[r²SCAN+D3(BJ)] C7H16F3NO3S [P-1, no. 2], at a pressure of 0.5 GPa: mean electron effective mass = 1.09 electron masses
[HSE06] Pd8Sn3 [C2/m, no. 12], under uniaxial strain of +3% in the [100] direction: calculated band gap = 0.00 eV
[HSE06] GaInS3 [P6_1, no. 169], biaxial ε_∥ = -2%, (0001) plane: strain normal to the (0001) plane = 1.262 %
[PBEsol] FeInS7Y3 [P6_3, no. 173], keeping the La3FeInS7 lattice: calculated band gap = 0.00 eV
[r²SCAN-L] WOs2Ni [P4/mmm], on the lattice of WFe2Ni: net magnetic moment = 0.00 μB per atom
[GAM] N8Sc7Y [R-3m, no. 166] (remark: doubtful: it includes the strain energy of another functional's geometry): formation energy = -1.23 eV per atom
[LDA] Mg2S3Sn [P3m1, no. 156]: calculated band gap = 0.83 eV
[PBEsol] BK3Sb2 [C2/c, no. 15], keeping the K3BAs2 lattice: mean electron effective mass = 0.81 electron masses
[optPBE-vdW] AlCu5NiRu [Pmm2, no. 25], at a pressure of 4 GPa: density of states within about 0.2 eV of the Fermi level = 0.774 states/eV per atom
[rVV10] C5H4N2O3Te2 [P-1, no. 2] (remark: doubtful: the cell isn't fully relaxed): mean electron effective mass = 1.92 electron masses
[LAK] CsFrNaSb [P-3m1, no. 164]: calculated smallest direct gap = 0.717 eV
[HISS] rhombohedral bismuth telluride, under uniaxial strain of +0.8% in the [0001] direction: mean electron effective mass = 0.13 electron masses [expt.: unstrained Bi2Te3 (tetradymite, R-3m): electron mass 0.58 m_e (density-of-states)]
[GW (G0W0 from r²SCAN)] AsMgPSi [Cc, no. 9], P1 ordered phase, 67% dissimilar pairs: calculated band gap = 1.98 eV
[vdW-DF-cx] Pt2ScZn [P4/mmm, no. 123]: formation energy = -1.01 eV per atom
[PBEsol+DMFT] Al2GaMn [I4/mmm, no. 139]: largest lasting moment of a d shell in the paramagnet = 1.770 μB, largest instantaneous moment of a d shell = 2.451 μB
[r²SCAN] Sc3InSe3S3 [R3]: volume = 23.1 Å³ per atom